First-principles data

Calculations on a single Au adatom on free-standing monolayer h-BN containing a B monovacancy with its 3 edge atoms substituted by O (where it lands) with r2SCAN+rVV10 yield a Bader charge on the Au atom of -0.11 e, a Hirshfeld-partitioned spin magnetization on Au of 0.81 Bohr magnetons, a spin moment of the whole cell (N↑ − N↓) of 1 Bohr magnetons and a closest Au–N distance of 2.38 Å.